compound & symmetry & theory & remark & D(E) averaged from about 0.2 eV below to about 0.2 eV above E_F [states/eV per atom] & largest local magnetic moment (spin contribution) [Bohr magnetons] & maximum absolute site-resolved orbital moment m_orb [Bohr magnetons] \\
\hline
SnRhIrMn & Pmmm & PBEsol+SOC & not the ground state & 0.629 & 3.610 & 0.052 \\